DFT results

Crystal & Space group & Case & Theory & Remark & IP [eV] \\
\hline
Ba$_{2}$AuSb & - & film with its surfaces parallel to the (110) planes, thickness: approx. 12 Å, indexing: ordered cell, substitution: Bi for outermost Sb & MS0 & - & 2.96 \\
Pb$_{4}$SnS$_{4}$Se (010) & Imm2, orthorhombic & thickness t = 11.8 Å & HISS+SOC & - & 4.89 \\
ordered AlP$_{0.4}$Sb$_{0.6}$ (11$\bar{2}$0) & R3m, rhombohedral & thickness t = 4.2 Å & DFT-PBEsol & - & 5.48 \\
InAlO$_{3}$ (11$\bar{2}$0) & R3c, rhombohedral & thickness t = 5.1 Å & PBEsol+D3(BJ) & - & 6.42 \\
WMoVSe6 & - & neutral Se vacancy (next to 1 V and 2 W) in a sheet, 27-atom cell & DFT-HSE06 & doubtful & 5.68 \\
TiSnS$_{3}$Se & Pm, monoclinic & 2D slab, 2L & DFT (LDA) & doubtful & 6.15 \\
SrLaAgSTe2 & Cmcm & (010) surface, 7.2 Å film & WC & - & 4.00 \\
ordered Cs$_{0.5}$Li$_{0.5}$Cl (100) & P4/nmm, tetragonal & thickness t = 12.1 Å & DFT-HSE06 & - & 7.09 \\